r²SCAN gives Sc2IrAl3 in P63/mmc a L* (CIELAB colour) of 79, an a* of -2, a b* (CIELAB color) of 9 and a chroma C* of 9.